{"compound": "ordered Hg0.5Zn0.5Te (11-20)", "space_group": "R3m, No. 160", "system": "8.8 Å thick layer", "method": "PET-OMAD-S (machine-learned potential)", "surface energy [J/m2]": 0.20}
{"compound": "InSbTe3", "system": "two-dimensional (2D) nanosheet", "method": "GGA-PBE", "remark": "doubtful", "ionization potential [eV]": 5.15}
{"compound": "chalcopyrite zinc germanium arsenide (110)", "system": "4.1 Å thick layer", "method": "GGA-PBEsol", "surface energy [J/m2]": 0.60}
{"compound": "In4AlSb5", "space_group": "Cm", "system": "Pb substituting for In (site 1 of 4), 1 in 12", "method": "DFT-LDA", "remark": "doubtful: it includes the strain energy of another functional's geometry", "substitution energy [eV]": 0.83}